DFT results

Al2PSb [P-4m2] (-1.2% uniaxial strain along [100]) was studied in DFT (PBE), where its cell parameter along the c axis equals 5.904 Å, its D_calc equals 3.435 g/cm3, its nearest-neighbor distance averaged over all atoms equals 2.486 Å, its shortest bond length from Al to its first coordination sphere equals 2.435 Å, its maximum distance from Al to its first-shell neighbors equals 2.634 Å and its mean lateral strain ε_lat equals 0.293 %. Within RPBE, Ba3HfZr2O9 [P4/mmm] (remark: doubtful: it includes the strain energy of another functional's geometry) is found to have a formation energy of -3.1 eV per atom.